Calculated properties

Compound  Space group  Theory  Formation energy [eV per atom]
Gd2O2S3Th  No. 107  r2SCAN  -3.05
Br6CdCs2Pb  No. 225  r²SCAN+rVV10  -1.47